First-principles data

SnZrSi<sub>2</sub>O<sub>7</sub> (C2) (using the SnZrGe<sub>2</sub>O<sub>7</sub> cell parameters) was studied in PBEsol, where its computed energy band gap equals 3.11 eV.
Li<sub>2</sub>PbGeSeS<sub>3</sub> (Cm) was studied in M06-SX, where its computed energy band gap equals 3.03 eV.